How well do first-principles methods describe HfAu2 (I4/mmm)?

Lattice constant a: calculated: DFT (PBE) 3.578 Å; PBE0 3.555 Å; vdW-DF-cx 3.525 Å; r²SCANh 3.544 Å; rVV10 3.6 Å; revPBE+D3 3.513 Å; HSE06 hybrid DFT 3.551 Å; OFR2 3.532 Å; HSE06+D3 3.495 Å; vdW-DF3-opt2 3.545 Å; DFT-LDA 3.498 Å; r2SCAN meta-GGA 3.552 Å; HSEsol 3.521 Å; DFT (PBEsol) 3.519 Å | experiment: 3.527 Å (MoSi2 type); 3.52 Å (MoSi2 type)
Lattice constant c: calculated: HSE06 hybrid DFT 8.539 Å; DFT (PBEsol) 8.657 Å; BLYP 8.865 Å; rev-vdW-DF2 8.725 Å; r2SCAN meta-GGA 8.713 Å; DFT (PBE) 8.787 Å; PBE0 8.717 Å; PBE+D3 8.719 Å; optB88-vdW 8.76 Å; vdW-DF-cx 8.685 Å; B3LYP 8.785 Å; optB86b-vdW 8.72 Å; vdW-DF3-opt2 8.716 Å; BEEF-vdW 8.879 Å | experiment: 8.663 Å (MoSi2 type)